Simulation summary

Within r2SCAN meta-GGA, a Zn atom (bonded to 4 O; 4.00 Å from the defect) at an O vacancy holding one H (charge -1; as H on metal; the missing O was bonded to 2 In and 1 Ga; nearest metals Ga at 1.9 Å, In at 2.0 Å, In at 3.1 Å, Zn at 3.1 Å and In at 3.8 Å) in amorphous InGaZnO4 of low density (4.75 g/cm³) (remark: such values missed their lab check; a learned potential made the glass; it may ionize in a larger cell; metals trap two of the electrons, and in HSE06 such forms are almost never as stable as charge +1) is found to have a ⁶⁷Zn quadrupole coupling C_Q (eQV_zz/h) of -14.9 MHz and an EFG asymmetry parameter η of 0.55.